Compound & Case & Theory & Remark & Barrier height measured from the adsorbed state [eV] & TS energy relative to separated reactants [eV] & Reverse reaction barrier with the products still adsorbed [eV] \\
\hline
Si(100)-(2×1):H with one H on each dimer atom & etch step (*Si)2(*SiH)Si(OH) + H2O(g) + H2O(g) → (*Si)(*SiH)Si(OH)2 + *SiH + H2O(g) (H2O breaking the Si-Si back bond, with a second H2O as the proton's relay), 1.18 nm² surface cell & ωB97M-V//r²SCAN+rVV10 with a CCSD(T) cluster correction & r2SCAN+rVV10 missed its lab check on barriers & 2.00 & 1.10 & 1.82 \\